DFT results

## MoHCp2Cl adsorbed on Mo(110)
rev-vdW-DF2 results
remark: an adsorbate's ring lies on the surface, and has nearly left its metal; some starts fell apart, so it may be short-lived
shortest Mo_ads–Mo_surf distance: 2.46 Å
shortest C–Mo bond length between adsorbate and surface: 2.17 Å
shortest Cl–Mo bond length between adsorbate and surface: 2.54 Å
shortest H–Mo bond length between adsorbate and surface: 1.88 Å
length of the longest Mo-C bond within the adsorbed species: 2.43 Å
longest carbon-carbon bond length in the adsorbate: 1.52 Å